* triclinic CrB₆H₁₆ (P-1): r2SCAN+rVV10 effective electron mass along a direction 10° from [010] 1.8 m_e, electron m* at 23° relative to the a axis 8.5 m_e, effective mass of electrons at an angle of 17° to [111] 25 m_e